{"compound": "baddeleyite-type TiO2", "space_group": "P21/c", "method": "r²SCAN+rVV10", "lowest optical vibration at Γ [cm⁻¹]": 132, "highest vibration at Γ, with the longitudinal shift [cm⁻¹]": 859}
{"compound": "orthorhombic Pb2SnF6", "space_group": "No. 62", "method": "r²SCAN+rVV10", "lowest optical vibration at Γ [cm⁻¹]": 18, "highest vibration at Γ, with the longitudinal shift [cm⁻¹]": 404, "least principal static permittivity": 30.49}
{"compound": "orthorhombic LiBe2(BO3)F2", "space_group": "No. 37", "method": "r²SCAN+rVV10", "lowest optical vibration at Γ [cm⁻¹]": 62, "highest vibration at Γ, with the longitudinal shift [cm⁻¹]": 1426}
{"compound": "orthorhombic LaPS", "space_group": "No. 62", "method": "r²SCAN+rVV10", "lowest optical vibration at Γ [cm⁻¹]": 46, "highest vibration at Γ, with the longitudinal shift [cm⁻¹]": 441, "lowest polar vibration [cm⁻¹]": 116, "static birefringence": 0.15}